formula & system & method & remark & result \\
\hline
single-layer HfSe$_2$ stacked on polar single-layer CuBiP$_2$Se$_6$ & √3×√3/1×1 supercell, twist angle 30°, polar layer strained to match, its polarization pointing toward HfSe$_2$, which is on its Cu side & HSE06 on r2SCAN+rVV10 geometries & not checked against measurements & ΔE$_v$ (HfSe$_2$ edge minus polar-layer edge) -0.091 eV; valence-band maximum (VBM) energy of HfSe$_2$ aligned to the vacuum beneath the polar layer -6.342 eV; conduction-band offset (CBO) of HfSe$_2$ with respect to the polar layer -1.077 eV; HfSe$_2$ CBM referenced to the vacuum level on the polar-layer side -5.060 eV \\
monolayer boron phosphide on a polar monolayer of α-In2Se3-type Ga2Se3 & 2×2 on √3×√3 cells, rotated by 30°, the polar layer strained to fit, the polar layer's dipole away from boron phosphide, which lies on its sixfold side & r2SCAN+rVV10 & not checked against measurements & valence band offset (boron phosphide's edge minus the polar layer's) 0.650 eV; valence band edge of boron phosphide relative to the vacuum below the polar layer -4.200 eV; conduction band offset (boron phosphide's edge minus the polar layer's) 0.874 eV; conduction band edge of boron phosphide relative to the vacuum below the polar layer -2.596 eV \\